DFT results

[r2SCAN+rVV10] short-circuited Pt(001)/PbTiO₃(001)/Pt(001) capacitor with a tetragonal P4mm film, 17 cation planes thick, ending in PbO, at -3% biaxial strain, fcc Pt strained to fit the film, abrupt single-domain model, planes counted from the interface that the polarization points away from (remark: not checked against measurements): out-of-plane polar cation-anion offset in cation plane 13 = 0.67 Å, out-of-plane polar cation-anion offset in cation plane 14 = 0.48 Å, out-of-plane polar cation-anion offset in cation plane 15 = 0.68 Å, out-of-plane polar cation-anion offset in cation plane 16 = 0.49 Å, out-of-plane polar cation-anion offset in cation plane 17 = 0.67 Å